Calculated properties

We ran r²SCAN+D3(BJ) on GeSiO4 [Cmmm] and found that its ΔH_f is -2.38 eV atom⁻¹.
When Ga3AlAs3Sb [Cm, monoclinic] is calculated with DFT-PBEsol, the ΔH_f is -0.27 eV atom⁻¹.
We ran PBE+D2 on Co2RuSi [Fm-3m, cubic] (remark: doubtful: it includes the strain energy of another functional's geometry) and found that its ΔH_f is 0.00 eV atom⁻¹.
We ran LAK on HfTa4C5 (tetratantalum hafnium pentacarbide) [Immm, orthorhombic] (remark: doubtful: it includes the strain energy of another functional's geometry) and found that its ΔH_f is -0.77 eV atom⁻¹.
When PdCu5Sn6 [P-3m1] is calculated with rSCAN (remark: doubtful: it includes the strain energy of another functional's geometry), the ΔH_f is -0.07 eV atom⁻¹.
We ran DFT-PBEsol on LaPb2TaO6 [Fm-3m, cubic] and found that its ΔH_f is -2.24 eV atom⁻¹.
We ran PET-MAD-S 1.6 (machine-learned potential) on Pb2SnCd2Se5 [R3m, rhombohedral] and found that its ΔH_f is -0.62 eV atom⁻¹.
We ran PBE+U on Ca2GdTaO6 [P21/c] and found that its ΔH_f is -3.58 eV atom⁻¹.
We ran WC on AgAu2In [F-43m, cubic] (remark: doubtful: it includes the strain energy of another functional's geometry) and found that its ΔH_f is -0.11 eV atom⁻¹.
We ran DFT-PBEsol on Mo3CB2 [Amm2, orthorhombic] and found that its ΔH_f is -0.09 eV atom⁻¹.
We ran PBE+U on Gd5Pd2Cd [I4/mcm, tetragonal] and found that its ΔH_f is -0.49 eV atom⁻¹.
We ran DFT-PBE on LuYTi2O6 [P4/mmm, tetragonal] and found that its ΔH_f is -2.89 eV atom⁻¹.
We ran PBE+D3(BJ) on Cd2HgSeTe2 [P3m1] (remark: doubtful: it includes the strain energy of another functional's geometry) and found that its ΔH_f is -0.30 eV atom⁻¹.
We ran MACE-MPA-0 (machine-learned potential) on NbMo [Pm-3m, cubic] and found that its ΔH_f is -0.12 eV atom⁻¹.
We ran DFT-r2SCAN on RhCo [P-6m2, hexagonal] (remark: doubtful: it includes the strain energy of another functional's geometry) and found that its ΔH_f is 0.01 eV atom⁻¹.
When La3Ir2 [R-3] is calculated with PET-OMat-S (machine-learned potential), the ΔH_f is -0.70 eV atom⁻¹.